| formula | case | functional | remark | segregation energy from its most stable site in bulk Cu (negative if bound) [eV] |
|---|---|---|---|---|
| carbon grain-boundary diffusion along the CSL Σ5 (210)[001] symmetric tilt boundary in face-centred cubic copper | - | RPBE | the same calculation in r2SCAN missed its lab check | -0.53 |
| diffusion of In along the coincidence interface between Cu(111) and N-terminated TiN(111) | 4:3 heterointerface supercell, azimuthal angle 30°, misfit strain of -2.4% and -2.4% accommodated in TiN | RPBE | the same calculation in r2SCAN missed its lab check; an idealized interface | -0.16 |